Calculated properties

When a CrLaOSe2(010) slab (space group C2/m, monoclinic) (5.8 Å slab) is calculated with r²SCAN+rVV10, the total magnetic moment per atom is 0.7 μB per atom.
We ran PBEsol+SOC on the (100) surface of FePt3 (space group I4/mmm) (3.9 Å film) and found that its total magnetic moment per atom is 1.1 μB per atom.
We ran DFT (PBEsol) on a Ga3Co4Ta(100) slab (space group I4/mmm, tetragonal) (8.2 Å slab) and found that its total magnetic moment per atom is 0.0 μB per atom.
When a PdCo3(10-10) slab (space group P63/mmc, hexagonal) (8.9 Å slab) is calculated with HSE06 hybrid DFT (remark: doubtful: the result may owe much to the strain of another method's geometry), the total magnetic moment per atom is 1.6 μB per atom.
When a L12 Pd3Mn(111) slab (space group Pm-3m, cubic) (8.9 Å slab) is calculated with HISS, the total magnetic moment per atom is 1.3 μB per atom.
When Bi2NdO4I (space group P4/mmm, tetragonal) is calculated with r2SCAN meta-GGA, the total magnetic moment per atom is 0.4 μB per atom.
When a CoFe5(11-20) slab (space group P-3m1, trigonal) (4.0 Å slab) is calculated with vdW-DF2, the total magnetic moment per atom is 2.4 μB per atom.
We ran r2SCAN meta-GGA on the (110) surface of MnRuCoSi (space group F-43m) (6.1 Å film) and found that its total magnetic moment per atom is 1.1 μB per atom.
We ran r²SCAN+rVV10 on a Co3ZrSc2(101) slab (space group P4/mmm, tetragonal) (11.8 Å slab) and found that its total magnetic moment per atom is 0.2 μB per atom.
We ran r²SCAN+rVV10 on Co5IrSc6 (space group Cmmm, orthorhombic) and found that its total magnetic moment per atom is 0.1 μB per atom.
When an AlCoTi(100) slab (space group I4mm, tetragonal) (5.6 Å slab) is calculated with PBEsol+SOC, the total magnetic moment per atom is 0.4 μB per atom.
When Pb2FeTaO6 (space group I4/m) is calculated with DFT (PBEsol) (remark: not the ground state), the total magnetic moment per atom is 0.5 μB per atom.
We ran TASK on NiMnS2O8 (space group P-3m1, trigonal) and found that its total magnetic moment per atom is 0.6 μB per atom.
When Zn2IrRuMg2 (space group Pm, monoclinic) is calculated with DFT (PBEsol), the total magnetic moment per atom is 0.1 μB per atom.
When MnFeCu4Ga6 (space group I4/mmm) is calculated with r2SCAN meta-GGA, the total magnetic moment per atom is 0.4 μB per atom.
We ran DFT (PBEsol) on a (010) surface slab of Au4TiMg (t_film ≈ 9 Å, surface ∥ parent {001}_tet, Cu replacing the outermost Au) and found that its total magnetic moment per atom is 0.2 μB per atom.